Simulation summary

rhombohedral Ti2InSnC (R3m) by DFT (r2SCAN) → atomic volume 17.1 Å^3/atom
monoclinic CsPd2As2 (C2/m), metal: Cs by DFT (r2SCAN) → cathodic limit vs. Cs 0.60 V, first-step Cs uptake capacity 32 mAh/g, upper limit of the electrochemical stability window vs. Cs 1.40 V, theoretical Cs capacity of the first oxidation plateau 54 mAh/g
monoclinic Ca2Ti3O8 (C2/m) by G0W0 with the Bethe-Salpeter equation (from r2SCAN) (remark: estimated for the indirect exciton, with the direct one at 4.21 eV) → computed G0W0+BSE optical gap 4.03 eV
tetragonal BaCd2BeO4 (I-42m) by hybrid DFT (HSE06) → total magnetic moment per atom 0.00 Bohr magnetons per atom
Cd3TeSeS (P3m1), (11-20) surface by r2SCAN+rVV10 → ionization potential 5.73 eV
InMo3S3 (P63/m) by r2SCAN+rVV10 → total magnetic moment per atom 0.00 Bohr magnetons per atom
hexagonal SrBeSi (P63/mmc) by DFT (r2SCAN) → D_calc 3.19 g/cm3, formation energy with respect to competing phases 43 meV atom⁻¹, E_coh 3.75 eV/atom, N(EF) 0.22 per eV per atom
Al2TiO5 (C2/m) by DFT (r2SCAN) → enthalpy of formation -3.28 eV/atom; vs observed: Al2TiO5 (Cmcm): formation enthalpy -2625.5 kJ/mol (298 K)